Crystal	System	Method	Remark	Quadrupole coupling C_Q of ¹⁷O [MHz]	Field-gradient asymmetry η
a-InGaZnO4 at a low density of 5.53 g/cm³	O atom (bonded to 1 In and 2 Ga at 1.85 to 2.28 Å), defect-free, quenched sample 4	r²SCAN	such values missed their lab check; a learned potential made the glass	5.63	0.44